γ2′-CdAu | r2SCAN | resistivity at 300 K 7.4 μΩ cm
MgLaCuAu (space group R3m, #160), lattice parameters set to MgLaPtAu values | r2SCAN | resistivity at 300 K 26.5 μΩ cm
NiSiGe (space group F-43m) | PBEsol | resistivity at 300 K 10.9 μΩ cm
RhIn2 (space group I4/mcm, #140) | PBEsol | resistivity at 300 K 13.1 μΩ cm